crystal, symmetry, method, result
monoclinic ordered HfSe₁.₅S₁.₅, "Pm, #6", r2SCAN+rVV10, mean electron effective mass 0.51 m_e
monoclinic MnSn₃S₆, "P2₁/m, #11", r2SCAN meta-GGA, mean electron effective mass 0.92 m_e
orthorhombic TbCoGa, "Pnma, #62", r2SCAN meta-GGA, states at the Fermi level 0.48 per eV per atom
orthorhombic VAsO₄, "Pnna, #52", r2SCAN meta-GGA, quadrupole coupling size (As) 195 MHz; highest NQR line (As) 105 MHz